Computed values

compound	symmetry	method	mean atomic volume [Å^3/atom]
InAl3P2As2	Cm	rSCAN	22.8